Calculated properties

Crystal & Symmetry & Case & Method & Average outward displacement of the defect's nearest neighbors [Å] & Maximum host-atom displacement [Å] \\
\hline
Al1 Ga3 In1 N6 Sc1 & R3 & neutral vacant N site (next to 3 Ga and 1 In), 24-atom cell & DFT-r2SCAN & -0.057 & 0.324 \\